Calculated properties

DFT (r2SCAN) run on H_i point defect near the interface of a-HfO₂ on a-SiO₂, on the a-HfO₂ side, 3.8 Å from interface 1, bonds: 1 O at charge +1, 3 Hf at charge -1 (remark: one site in one model; a metastable level in HSE06; the same calculation in HSE06 missed its lab check) finished: 0/-1 trap level above the valence band edge of amorphous HfO₂ = 1.15 eV
HISS run on V_O defect in the interface region of a-HfO₂ on a-Al₂O₃, at a depth of 0.5 Å in amorphous Al₂O₃ from interface 2, with 2 Al and 1 Hf nearest neighbors (remark: one site in one model; a metastable level in HSE06; a nearby site is lower; a lower state of another sort isn't counted; not converged with the cell's size; a lower structure may be missing; the same calculation in HSE06 missed its lab check) finished: +2/+1 trap level above the valence band edge of amorphous HfO₂ = 3.59 eV